Simulation summary

wurtzite AlN, Ge$_{\mathrm{Al}}$–Ca$_{\mathrm{Al}}$ center, charge -1, spin 1/2, about C1 symmetry, nucleus: Ca with 5 N at 2.19 to 2.96 Å, part of the defect, 3.28 Å from the atom with the most spin by r2SCAN on HSE06 geometries (remark: this charge is never the stable one; the isotropic part lacks core polarization) → isotropic ⁴³Ca hyperfine coupling a -0.02 MHz, axial ⁴³Ca hyperfine coupling b (A∥ = a + 2b) -0.12 MHz
beta-Ga2O3 (C2/m), Ca on Ga's site next to In on Ga's site, charge +1, spin 1, on the Ga site with 6 O at a mean 2.00 Å and the Ga site with 6 O at a mean 2.00 Å, about C1 symmetry, nucleus: Ca with 6 O at 2.13 to 2.32 Å, part of the defect, 2.32 Å from the atom with the most spin by r2SCAN on HSE06 geometries (remark: the isotropic part lacks core polarization) → isotropic ⁴³Ca hyperfine coupling a 2.77 MHz, axial ⁴³Ca hyperfine coupling b (A∥ = a + 2b) -0.26 MHz
wurtzite GaN (P6$_3$mc), Li$_{\mathrm{Ga}}$–Ca$_{\mathrm{Ga}}$ center, charge -2, spin 1/2, about Cs symmetry, nucleus: Ca with 5 N at 2.19 to 2.93 Å, part of the defect, 2.19 Å from the atom with the most spin by HSE (remark: the isotropic part lacks core polarization) → isotropic ⁴³Ca hyperfine coupling a -25.4 MHz, axial ⁴³Ca hyperfine coupling b (A∥ = a + 2b) -6.80 MHz
alpha-Al$_2$O$_3$ (R$\bar{3}$c), Ca$_{\mathrm{Al}}$, charge +1, spin 1, about C1 symmetry, nucleus: Ca with 6 O at 2.08 to 2.29 Å, part of the defect, 4.08 Å from the atom with the most spin by r2SCAN on HSE06 geometries (remark: the isotropic part lacks core polarization) → isotropic ⁴³Ca hyperfine coupling a -9.55 MHz, axial ⁴³Ca hyperfine coupling b (A∥ = a + 2b) 1.86 MHz